Calculated properties

Formula & Symmetry & Functional & Result \\
\hline
AgHgGaSe3 & C222_1, orthorhombic & r2SCAN with spin-orbit coupling & Rashba parameter at the conduction band minimum (r2SCAN) 0.12 eV Å; r²SCAN single-axis weight of the spin polarisation at the bottom of the conduction band 51 %; r²SCAN-calculated overall uniaxial share of spin polarisation at the conduction band edge 51 %; ΔE_valley (VBM, r2SCAN) 0.000 meV \\
Hf2Ge2Te5Se & Cm & r2SCAN with spin-orbit coupling & Rashba parameter at the conduction band minimum (r2SCAN) 0.07 eV Å; r²SCAN single-axis weight of the spin polarisation at the bottom of the conduction band 89 %; r²SCAN-calculated overall uniaxial share of spin polarisation at the conduction band edge 89 %; ΔE_valley (VBM, r2SCAN) 0.000 meV \\
Tl2ReNCl4 & P4mm, tetragonal & r2SCAN with spin-orbit coupling & Rashba parameter at the conduction band minimum (r2SCAN) 0.05 eV Å; ΔE_valley (VBM, r2SCAN) 0.000 meV \\
Cd3PI3 & Pm, monoclinic & r2SCAN with spin-orbit coupling & Rashba parameter at the conduction band minimum (r2SCAN) 0.22 eV Å; r²SCAN single-axis weight of the spin polarisation at the bottom of the conduction band 64 %; r²SCAN-calculated overall uniaxial share of spin polarisation at the conduction band edge 64 %; ΔE_valley (VBM, r2SCAN) 0.000 meV \\
InTeCl & Pm, monoclinic & r2SCAN with spin-orbit coupling & Rashba parameter at the conduction band minimum (r2SCAN) 0.01 eV Å; ΔE_valley (VBM, r2SCAN) 0.000 meV \\
Ge3Se2Br2 & P2_1, monoclinic & r2SCAN with spin-orbit coupling & Rashba parameter at the conduction band minimum (r2SCAN) 0.14 eV Å; r²SCAN single-axis weight of the spin polarisation at the bottom of the conduction band 60 %; r²SCAN-calculated overall uniaxial share of spin polarisation at the conduction band edge 60 %; ΔE_valley (VBM, r2SCAN) 0.000 meV \\